Computed values

Y2ZnCrO6 (P-1)
functional: r2SCAN+U
bulk-to-shear modulus ratio: 3.05
longitudinal wave velocity: 6.43 km s⁻¹
transverse speed of sound: 3.07 km s⁻¹
Debye sound velocity v_D: 3.45 km s⁻¹
T_D: 460 K
κ_ph,min: 1.4 W/(m K)